Calculated properties

Zr3MoRu2Si3 (Cm), neutral Zr vacancy (VZr) (site 1 of 2), 27-atom cell, from the pure elements by DFT (r2SCAN) => formation energy 4.97 eV
Ba2ScTaO6 (P4/mmm), neutral antisite Sc on the Ta sublattice (ScTa), 40-atom cell, from the pure elements by MACE-MPA-0 (machine-learned potential) => formation energy 2.32 eV